PET-OMat-S (machine-learned potential) gives InAlPSb in No. 156 a shear modulus (Hill average) of 27.32 GPa, a Young's modulus (Hill average) of 69.72 GPa, an elastic constant C11 of 90.79 GPa, an elastic constant C12 of 36.54 GPa, an elastic constant C13 of 25.26 GPa and an elastic constant C33 of 111.9 GPa.